Calculations on W4Cr3ReSn4 [Amm2] with HSE06 yield a theoretical band gap E$_g$ of 0.00 eV. Calculations on CaNi3SiGe3O12 [R-3] with LDA+U yield a magnetic moment per atom of 0.30 μ_B/atom. With LDA (VWN), we obtain for YCu$_2$GeP [I4mm, no. 107] an average DOS within approximately ±0.2 eV of the Fermi level of 0.451 states/eV per atom. Calculations on W3Cu2Al4 [C2/m] (on the lattice of Ti3Cu2Al4) with vdW-DF-cx yield an average DOS within approximately ±0.2 eV of the Fermi level of 0.742 states/eV per atom. With HSE06, we obtain for ordered Mg$_{0.5}$Cd$_{0.25}$Zn$_{0.25}$Te [Pm, no. 6] a volumetric mass density of 4.656 g/cm³, a nearest-neighbor distance averaged over all atoms of 2.735 angstrom, an a-axis lattice constant of 7.848 angstrom, a b of 4.522 angstrom, a cell parameter along the c axis of 7.857 angstrom and an interaxial angle β in the conventional cell of 109.6 deg. With PBEsol+DMFT, we obtain for Nb$_4$CrCuB$_4$ [P4/m, no. 83] a maximum long-time d-shell magnetic moment in the paramagnetic phase of 0.063 μB, a largest instantaneous d-electron local moment of 1.828 μB and a quasiparticle mass enhancement of 1.100. Calculations on MgTlO6I [P312] with SevenNet-0 (machine-learned potential) yield a bulk modulus of 97 GPa. With PBEsol, we obtain for W5Te8 [C2/m] (-0.75% uniaxial strain along [001]) a volume of 23.1 Å^3/atom.